With r2SCAN+rVV10, we obtain for polar orthorhombic Hf0.5Zr0.5O2 (space group 29) with cation-site Ca at 6.25% and compensating O vacancies on 3.12% of the O sublattice ((001) layer under equibiaxial strain of 0%, one Hf15Zr15Ca2O62 special quasi-random cell, domain-wall-free switching through Pbcm with oxygen displaced across the cation layers) a transition-state cell volume normalized per cation site of 33.25 Å³ and a calculated band gap E_g (at the transition state) of 3.89 eV. With r2SCAN+rVV10, we obtain for polar orthorhombic ZrO2 (space group 29) with cation-site Lu at 6.25% and compensating O vacancies on 1.56% of the O sublattice ((001) epitaxial film, +2% biaxial strain, alloy modeled by one Zr30Lu2O63 SQS, polarization reversal of 32 formula units along the lowest path found without constraints) a transition-state cell volume normalized per cation site of 35.27 Å³ and a calculated band gap E_g (at the transition state) of 3.99 eV.